Calculated properties

pristine Co(0001), adsorbed product of the step B2H6 → H* + B2H5* (B2H6 dissociates at its B-H bond), coverage 1.19 per nm² / r²SCAN on r²SCAN+rVV10 geometries (remark: the product may have lower forms) / work function with the adsorbate: 4.90 eV
an interstitial O2 molecule in amorphous InGaZnO4 (cooled at 3 K/ps) / HSE06 hybrid DFT (remark: a learned potential made the glass; not checked against measurements; it may sooner change its charge at most sites; a lower hop is often missed; one hop doesn't show how mobile it is; the sites that gave a value needn't be typical) / standard deviation over sites beside voids of the lowest single-hop barrier (charge 0, O2 moves to another place): 0.80 eV